RbMgZnBO₃Br₂ in R3, #146 | vdW-DF-cx | ΔH_f: -2.2 eV atom⁻¹
PtPd₂In₃ in P4/mmm, #123 | DFT-HSE06 | ΔH_f: -0.7 eV atom⁻¹
K2AcLaS4 in P2/m | DFT-r2SCAN | ΔH_f: -2.2 eV atom⁻¹
TiAg2 in Cmcm | DFT-PBEsol (remark: not the ground state) | ΔH_f: 0.0 eV atom⁻¹